DFT results

crystal & system & theory & Sc-I distance (new bond in the first product) [Å] & Sc-I Mayer bond order (new bond in the first product) & Hirshfeld charge on the Sc in the first product [e] & H-C distance (new bond in the second product) [Å] & H-C Mayer bond order (new bond in the second product) \\
\hline
the gas-phase protolysis Sc(MeCp)3 + HI → Sc(MeCp)2I + MeCpH & MeCpH: 1-methylcyclopentadiene & ωB97X-D3(BJ) & 2.74 & 0.95 & 0.39 & 1.11 & 0.92 \\